Task: estimate the PET-OMat-S+D3(BJ) (machine-learned potential) result for Ga2AsSb (P3m1).
Answer: elastic constant C44 28.68 GPa, Poisson's ratio (Hill average) 0.265, Vickers hardness (empirical estimate) 4.731 GPa, longitudinal speed of sound in a polycrystal 4.263 km/s, transverse speed of sound in a polycrystal 2.410 km/s and elastic Debye temperature 269.8 K

Q: What does GFN1-xTB (tight binding) give for In₃PAs₂ (No. 156)?
A: The elastic constant C44 is 13.78 GPa, the Poisson's ratio (Hill average) is 0.373, the Vickers hardness (empirical estimate) is 2.407 GPa, the longitudinal speed of sound in a polycrystal is 3.861 km/s, the transverse speed of sound in a polycrystal is 1.737 km/s and the elastic Debye temperature is 193.2 K.

Task: estimate the rigid-ion Morse (force field) result for rutile-type ZrO2 (P42/mnm).
Answer: elastic constant C44 119.2 GPa and Poisson's ratio (Hill average) 0.309
When ZrO2 (phase not stated) is measured, the Poisson's ratio is 0.31 (engineering ceramic).

Q: What does r2SCAN give for TiIr₂Al (No. 123) (lattice fixed to that of TiCo₂Al)?
A: The elastic constant C44 is 209.8 GPa.

Task: estimate the rigid-ion Morse (force field) result for Ba2Zr2Ti3O12 (R-3).
Answer: elastic constant C44 61.52 GPa, Poisson's ratio (Hill average) 0.322, longitudinal speed of sound in a polycrystal 6.374 km/s, transverse speed of sound in a polycrystal 3.264 km/s and elastic Debye temperature 460.0 K

Task: estimate the MACE-MPA-0+D3(BJ) (machine-learned potential) result for Pb₂TiSnO₆ (No. 123).
Answer: elastic constant C44 82.53 GPa

Q: What does PET-OMAD-S (machine-learned potential) give for HfAgSn (No. 189)?
A: The elastic constant C44 is 52.91 GPa, the Poisson's ratio (Hill average) is 0.383, the longitudinal speed of sound in a polycrystal is 3.623 km/s, the transverse speed of sound in a polycrystal is 1.579 km/s and the elastic Debye temperature is 195.2 K.

Q: What does PET-OMat-S (machine-learned potential) give for Fe₂CoPd₅ (No. 123)?
A: The elastic constant C44 is 99.84 GPa.

Q: What does PET-MAD-S 1.6 (machine-learned potential) give for RbI₃ (No. 139)?
A: The elastic constant C44 is 1.91 GPa, the Poisson's ratio (Hill average) is 0.345, the longitudinal speed of sound in a polycrystal is 1.999 km/s, the transverse speed of sound in a polycrystal is 0.973 km/s and the elastic Debye temperature is 92.68 K.

Task: estimate the SevenNet-l3i5 (machine-learned potential) result for W₂CoNiSi₂ (No. 166).
Answer: elastic constant C44 57.76 GPa, Poisson's ratio (Hill average) 0.412, longitudinal speed of sound in a polycrystal 4.479 km/s, transverse speed of sound in a polycrystal 1.735 km/s and elastic Debye temperature 239.4 K

Task: estimate the PET-OMat-S (machine-learned potential) result for NaCsNbSe₂ (No. 156).
Answer: elastic constant C44 4.63 GPa

Q: What does MACE-MPA-0 (machine-learned potential) give for ordered Cd₀.₂Hg₀.₈S (No. 119)?
A: The elastic constant C44 is 23.85 GPa, the Poisson's ratio (Hill average) is 0.361, the longitudinal speed of sound in a polycrystal is 3.227 km/s, the transverse speed of sound in a polycrystal is 1.504 km/s and the elastic Debye temperature is 168.2 K.

Q: What does MACE-MPA-0 (machine-learned potential) give for CoPdPt (No. 156)?
A: The elastic constant C44 is 69.92 GPa, the Poisson's ratio (Hill average) is 0.330, the longitudinal speed of sound in a polycrystal is 4.747 km/s, the transverse speed of sound in a polycrystal is 2.392 km/s and the elastic Debye temperature is 328.7 K.

Q: What does PET-OMat-S (machine-learned potential) give for ZrMnAuIn (No. 99)?
A: The elastic constant C44 is 34.91 GPa and the Poisson's ratio (Hill average) is 0.406.

Task: estimate the LDA result for BiSbTe3 (R3m).
Answer: elastic constant C44 36.53 GPa

Task: estimate the PET-MAD-S 1.6 (machine-learned potential) result for YSc₂Ga₂N₅ (No. 166).
Answer: elastic constant C44 85.65 GPa

Task: estimate the PET-MAD-S 1.6 (machine-learned potential) result for RbTlMg₂F₆ (No. 123).
Answer: elastic constant C44 49.19 GPa, Poisson's ratio (Hill average) 0.233, longitudinal speed of sound in a polycrystal 4.886 km/s, transverse speed of sound in a polycrystal 2.882 km/s and elastic Debye temperature 400.0 K

Q: What does SevenNet-l3i5+D3(BJ) (machine-learned potential) give for ordered In₀.₇₅Ga₀.₂₅Se (No. 156)?
A: The elastic constant C44 is 6.48 GPa and the Poisson's ratio (Hill average) is 0.321.

Q: What does MACE-MPA-0 (machine-learned potential) give for Co₃PdSi₄ (No. 146)?
A: The elastic constant C44 is 84.64 GPa, the Poisson's ratio (Hill average) is 0.322, the longitudinal speed of sound in a polycrystal is 6.947 km/s, the transverse speed of sound in a polycrystal is 3.558 km/s and the elastic Debye temperature is 525.2 K.

Task: estimate the GFN1-xTB (tight binding) result for InAl₅P₆ (No. 156).
Answer: elastic constant C44 28.45 GPa, Poisson's ratio (Hill average) 0.304, Vickers hardness (empirical estimate) 4.748 GPa, longitudinal speed of sound in a polycrystal 6.431 km/s, transverse speed of sound in a polycrystal 3.413 km/s and elastic Debye temperature 403.3 K

Task: estimate the PBEsol result for Al₂NP (No. 160).
Answer: elastic constant C44 48.50 GPa, Poisson's ratio (Hill average) 0.294, Vickers hardness (empirical estimate) 8.129 GPa, longitudinal speed of sound in a polycrystal 8.198 km/s, transverse speed of sound in a polycrystal 4.427 km/s and elastic Debye temperature 597.1 K

Q: What does MACE-MPA-0 (machine-learned potential) give for ordered Ga₀.₅In₀.₅CuO₂ (No. 164)?
A: The elastic constant C44 is 27.28 GPa, the Poisson's ratio (Hill average) is 0.347, the longitudinal speed of sound in a polycrystal is 5.579 km/s, the transverse speed of sound in a polycrystal is 2.697 km/s and the elastic Debye temperature is 384.4 K.

Task: estimate the r2SCAN result for fcc Cu.
Answer: elastic constant C44 92.19 GPa, Poisson's ratio (Hill average) 0.343, longitudinal speed of sound in a polycrystal 5.112 km/s, transverse speed of sound in a polycrystal 2.498 km/s and elastic Debye temperature 370.5 K
In experiments on it, the C44 is 75.4 GPa (fcc), the Poisson's ratio is 0.343 (annealed), the longitudinal speed of sound is 4760 m/s (298 K, annealed), the transverse speed of sound is 2.27 km/s (298 K) and the Debye temperature is 343 K (low-temperature value).

Q: What does MACE-MPA-0 (machine-learned potential) give for TiPd2Mg (P4/mmm)?
A: The elastic constant C44 is 52.76 GPa, the Poisson's ratio (Hill average) is 0.356, the longitudinal speed of sound in a polycrystal is 4.071 km/s, the transverse speed of sound in a polycrystal is 1.926 km/s and the elastic Debye temperature is 254.6 K.